DFT results

According to DD-RSH-CAM, F on As's site in InAl3As4 (space group P-43m) (an ordered alloy) has a distance from the F atom to its nearest neighbour, Al (charge +2) of 1.89 Å, a displacement of the F atom from the lattice site (charge +2) of 0.95 Å, a distance from the F atom to its nearest neighbour, Al (charge 0) of 1.88 Å, a displacement of the F atom from the lattice site (charge 0) of 1.30 Å, a distance from the F atom to its nearest neighbour, Al (charge -2) of 1.66 Å and a displacement of the F atom from the lattice site (charge -2) of 1.23 Å.
At the HSE06 level, the fluorine interstitial in rhombohedral perovskite AlLaO3 shows a distance from the F atom to its nearest neighbour, Al (charge +1) of 1.93 Å and a distance from the F atom to its nearest neighbour, Al (charge -1) of 2.05 Å.